{"formula": "titanium vanadium tungsten nitride (Ti₂VWN₂)", "sg": "P4mm, tetragonal", "case": "lattice parameters set to Ti₂TaWN₂ values", "xc": "hybrid DFT (HSE06)", "density of states within about 0.2 eV of the Fermi level [states/eV per atom]": 0.434}
{"formula": "copper gallium tungsten oxide (CuGaW₂O₆)", "sg": "R3, rhombohedral", "xc": "HISS", "density of states within about 0.2 eV of the Fermi level [states/eV per atom]": 0.355}
{"formula": "Zr₃Ag₂PdAl₃ intermetallic", "sg": "P-62m, hexagonal", "xc": "BLYP", "density of states within about 0.2 eV of the Fermi level [states/eV per atom]": 0.586}
{"formula": "HfPd intermetallic", "sg": "Cmcm, orthorhombic", "xc": "hybrid DFT (HSE06)", "density of states within about 0.2 eV of the Fermi level [states/eV per atom]": 0.465, "mean Fermi velocity [10⁵ m/s]": 3.850}
{"formula": "Mo₄AlPt₃ intermetallic", "sg": "Amm2, orthorhombic", "xc": "DFT (LDA)", "density of states within about 0.2 eV of the Fermi level [states/eV per atom]": 0.632}
{"formula": "hexagonal tungsten mononitride", "sg": "P-6m2, hexagonal", "case": "under +3.6% shear between [1-100] and [11-20]", "xc": "DFT-PBEsol", "density of states within about 0.2 eV of the Fermi level [states/eV per atom]": 0.501, "mean Fermi velocity [10⁵ m/s]": 7.222, "energy relative to the unstrained cell [meV/atom]": 10.38, "shear stress [GPa]": 9.011}
{"formula": "V2NiSi2", "sg": "Immm", "case": "on the lattice of Nb2NiSi2", "xc": "DFT-PBEsol", "density of states within about 0.2 eV of the Fermi level [states/eV per atom]": 0.589}
{"formula": "Rh₂Ni₂Mg₃In intermetallic", "sg": "Fmmm, orthorhombic", "xc": "HSE03", "density of states within about 0.2 eV of the Fermi level [states/eV per atom]": 0.189}
{"formula": "Ca2CoPt3", "sg": "R-3m", "xc": "hybrid DFT (HSE06)", "remark": "not the ground state", "density of states within about 0.2 eV of the Fermi level [states/eV per atom]": 0.373, "spin polarisation near the Fermi level [%]": 7.73, "shear modulus (Hill average) [GPa]": 53.71, "Young's modulus (Hill average) [GPa]": 140.1, "elastic constant C11 [GPa]": 207.4, "elastic constant C12 [GPa]": 91.23}
{"formula": "WAl intermetallic", "sg": "P4/mmm, tetragonal", "xc": "DFT (r2SCAN)", "density of states within about 0.2 eV of the Fermi level [states/eV per atom]": 0.507, "mean Fermi velocity [10⁵ m/s]": 8.137}
{"formula": "ZrGa2In", "sg": "P4/mmm", "xc": "hybrid DFT (HSE06)", "density of states within about 0.2 eV of the Fermi level [states/eV per atom]": 0.435}
{"formula": "LaIrAl₃ intermetallic", "sg": "I4mm, tetragonal", "xc": "vdW-DF-C09", "density of states within about 0.2 eV of the Fermi level [states/eV per atom]": 0.603}
{"formula": "lead tungsten fluoride (PbWF₆)", "sg": "R-3, rhombohedral", "xc": "LDA+U+SOC", "density of states within about 0.2 eV of the Fermi level [states/eV per atom]": 1.182}
{"formula": "Zr2GaC", "sg": "P63/mmc", "xc": "MS0", "density of states within about 0.2 eV of the Fermi level [states/eV per atom]": 0.327}
{"formula": "hafnium zirconium molybdenum nitride (HfZr₂MoN₄)", "sg": "P-6m2, hexagonal", "xc": "vdW-DF3-opt2", "density of states within about 0.2 eV of the Fermi level [states/eV per atom]": 0.517}
{"formula": "Sc₂SbSe", "sg": "P4/mmm, tetragonal", "case": "lattice parameters set to In₂SbSe values", "xc": "hybrid DFT (HSE06)", "density of states within about 0.2 eV of the Fermi level [states/eV per atom]": 0.451, "mean Fermi velocity [10⁵ m/s]": 5.628}